RuScCa2O6 (P21/c, monoclinic) was studied in r2SCAN+DMFT at 600 K, where its magnetic ions' share of the states at the poorer edge of the gap by DMFT, taken as 0 if there is no gap or a wide band sets it equals 54 %.
NiCoS$_{4}$ (P2$_{1}$/c, monoclinic) was studied in r²SCAN, where its largest atomic moment equals 1.27 μB, its magnetisation equals 0.13 T, its size of the spin polarisation at Fermi level equals 100 % and its lead of parallel spins over the best other order equals -24 meV per magnetic atom.
Within r²SCAN, Na$_{2}$Mg(SO$_{4}$)$_{2}$ (P$\bar{3}$, trigonal) is found to have a formation energy of -2.03 eV per atom.
Within r²SCAN, Na2Ca(SO4)2 (C2/c) is found to have a density of 2.82 g/cm³, an energy above competing phases of 0 meV/atom and a cohesive energy of 4.69 eV/atom. When it is measured, the density is 2.8 g/cm³ (glauberite, given as specific gravity).